Simulation summary

Task: estimate the r2SCAN result for UCo2B2 (I4/mmm).
Answer: E_f -0.4 eV per atom

Task: estimate the r2SCAN result for the (001) surface of MgIn2O4 (Imma) (remark: may be polar).
Answer: E_surf 1.5 J m⁻²

Task: estimate the r2SCAN result for KMnSe2 (I-42d).
Answer: mass density 3.74 g/cc, cohesive energy per atom 3.29 eV per atom and Fermi-level density of states 0.374 per eV per atom

Task: estimate the r2SCAN result for Ta4Re3Pd (P4/mmm).
Answer: incompressibility 275 GPa

Q: What does r²SCAN+rVV10 give for ordered HfTe0.5Se1.5 (C2/m)?
A: The mass density is 7.43 g/cc, the energy relative to the most stable decomposition products is 6 meV per atom and the cohesive energy per atom is 5.39 eV per atom.

Q: What does r2SCAN give for NiPdSi2 (P2_1/m)?
A: The total magnetic moment per atom is 0.0 μ_B/atom.

Q: What does r2SCAN give for Ir2CuB2 (P-3m1)?
A: The shear modulus μ is 59 GPa and the Young modulus is 162 GPa.

Task: estimate the r2SCAN result for Ni14CuZn5N4 (P4/m).
Answer: computed bandgap 0.0 eV

Task: estimate the r2SCAN result for BaPt2In2 (I4/mmm).
Answer: total magnetic moment per atom 0.0 μ_B/atom

Q: What does HSE06 give for In5Os(BO3)6 (P-1)?
A: The computed bandgap is 2.2 eV.

Task: estimate the r²SCAN+rVV10 result for In4SnSe2S6 (Pmma).
Answer: total magnetic moment per atom 0.0 μ_B/atom

Q: What does r2SCAN give for the (100) surface of MnGeN2 (Pna21)?
A: The E_surf is 1.7 J m⁻².

Task: estimate the r²SCAN+rVV10 result for Ge15Si8 (Pm-3n).
Answer: total magnetic moment per atom 0.0 μ_B/atom

Task: estimate the r2SCAN result for FeZrN2 (R-3m).
Answer: total magnetic moment per atom 0.0 μ_B/atom

Task: estimate the r²SCAN+rVV10 result for InGa3Se5 (P3m1).
Answer: computed bandgap 0.9 eV

Q: What does r2SCAN give for Mn2Co3IrSi2 (P-4m2)?
A: The shear modulus μ is 110 GPa and the Young modulus is 285 GPa.

Task: estimate the r²SCAN+rVV10 result for K5Ir8B8 (I4/mmm).
Answer: incompressibility 53 GPa

Q: What does r2SCAN give for Ag16In16PSe15S15At (P1)?
A: The Debye-averaged speed of sound is 1.80 km/s, the maximum sound velocity over all directions is 3.86 km/s, the minimum sound velocity over all directions is 1.20 km/s, the Zac (polycrystalline) is 19.4 MRayl and the minimum lattice thermal conductivity at 300 K (Cahill model) is 0.41 W m⁻¹ K⁻¹.

Q: What does r²SCAN+rVV10 give for AlNbSe2I5 (C2/m)?
A: The computed minimum direct band gap is 1.37 eV.

Task: estimate the r²SCAN+rVV10 result for Mn4Fe(OH)10F9·2H2O (P1).
Answer: largest local moment 3.89 μ_B, Js 0.15 T and lowest energy among non-FM spin configurations, referenced to FM -5 meV per magnetic atom

Task: estimate the r2SCAN result for the (112) surface of NiCrO4 (Cmcm) (on: cation).
Answer: ΔE_ads(H2O) at a metal/metalloid cation site -1.27 eV, ΔE_ads(NH3) at a metal/metalloid cation site -1.61 eV and relative energy of adsorption ΔEad(H2O) − ΔEad(NH3) at a surface metal or metalloid ion 0.34 eV

Q: What does r²SCAN+rVV10 give for PdGaF7 (Cmcm)?
A: The shear modulus μ is 16 GPa and the Young modulus is 41 GPa.

Task: estimate the r²SCANh result for Cu12Zn6TiSi5Te12S12 (C2).
Answer: E_f -0.5 eV per atom

Q: What does HSE06 give for Ba3Al3TaSi2O14 (P321)?
A: The mean atomic volume is 14 A^3/atom.